* cubic LaPb3 (110)/orthorhombic BaZnF4 (010) stack: r2SCAN+rVV10 (remark: this method failed a lab check: work of separation) work of separation 0.556 J m⁻²